At the r2SCAN+rVV10 level, the (110) surface of Re2OsGeAs6 (space group I4/mmm) shows a surface energy of 1.20 J/m2.